Computed values

(111)-oriented CoSi2 with a bare surface ending in the atomic planes Si, Co, Si, surface Si atom (bonded to 3 Co and 2 Si, and to Cl of the adsorbate; level with the adsorbate-free surface's top heavy atom) beside reacted GaCl3 (split into Cl2Ga (on Co and Si) and Cl (on Co and Si)), surface coverage 0.91 nm⁻² by r2SCAN+rVV10 (remark: other products may be lower) -> shortest Si-Co bond distance 2.25 Å, maximum Si–Co bond length 2.27 Å, Si-Si bond length (min) 2.53 Å, longest Si–Si bond length 2.56 Å, d(Si–Cl_ads) 2.23 Å